| compound | space group | system | theory | remark | Fermi-surface average of vF [10⁵ m/s] |
|---|---|---|---|---|---|
| Zr2TiAu | P4/mmm | +0.8% biaxial strain in the (100) plane | r2SCAN | doubtful | 2.543 |